DFT results

crystal; space group; system; functional; density of states within about 0.2 eV of the Fermi level [states/eV per atom]
KSnO3; P4mm, #99; +5.4% shear, axes [100] and [001]; rSCAN; 0.974